First-principles data

r²SCAN gives ordered KSe₀.₇₅S₀.₂₅ (P3m1) a density of 2.670 g/cm³, a mean distance to the nearest neighbour of 2.835 Å, a lattice constant a of 5.211 Å, a lattice constant c of 11.25 Å, a mean distance from S to its nearest neighbour of 2.291 Å and a mean distance from Se to its nearest neighbour of 2.383 Å.
r²SCAN gives NiCu₂ (I4/mmm) a density of 9.319 g/cm³, a mean distance to the nearest neighbour of 2.482 Å, a lattice constant a of 2.501 Å, a lattice constant c of 10.58 Å and a mean distance from the Cu site to its 12 nearest neighbours of 2.504 Å.
r²SCAN predicts that Ge₂N₂O (I4/mmm) has a density of 4.774 g/cm³, a mean distance to the nearest neighbour of 1.829 Å, a lattice constant a of 3.664 Å, a lattice constant c of 9.808 Å and a mean distance from the Ge site to its 5 nearest neighbours of 1.921 Å.
r²SCAN predicts that InGaAlP₃ (Cm) has a density of 3.824 g/cm³, a mean distance to the nearest neighbour of 2.392 Å, a lattice constant a of 13.15 Å, a lattice constant b of 3.958 Å, a lattice constant c of 5.618 Å and a β of the conventional cell of 115.3 °.